Calculated properties

compound, space group, system, theory, remark, result
hexagonal YPtPdIn intermetallic, "P63mc, #186", "neutral palladium-site vacancy, periodic cell with 32 atoms", r2SCAN, -, mean density of states in a window of roughly ±0.4 eV centred on EF 0.530 states/eV per atom
BGO (Bi4Ge3O12), -, "titanium at the bismuth position, 1/8 substitution", r2SCAN, -, net spin magnetization integrated over the cell 1 μB; maximum local spin moment 0.694 μB
ThCrS3, Pnma, "(100) surface, 7.1 Å film", PBEsol, not the ground state, valence band maximum below the vacuum level 4.4 eV
cubic nickel copper telluride (NiCuTe), "F-43m, #216", "(110)-oriented surface, film 8.2 angstroms in thickness", HSE06, doubtful: it includes the strain energy of another functional's geometry, E_surf 0.7 J/m²
monoclinic scandium telluride (Sc5Te8), "C2/m, #12", "selenium at the tellurium position (site 2 of 3), 1/16 substitution", HSE06, -, mean density of states in a window of roughly ±0.4 eV centred on EF 0.247 states/eV per atom
Zn8S5SeTe2, P3m1, "neutral Zn vacancy (site 3 of 8), 48-atom cell, from the pure elements", HSE06, doubtful: it includes the strain energy of another functional's geometry, formation energy 3.7 eV
monoclinic Sc5SiSeS4, "C2/m, #12", -, MACE-MPA-0 (machine-learned potential), -, ΔHf -1.7 eV atom⁻¹
rhombohedral gold aluminum sulfide (AuAlS2), "R-3m, #166", "(11-20)-oriented surface, film 12.3 angstroms in thickness", PBEsol, -, E_vac − E_CBM 4.2 eV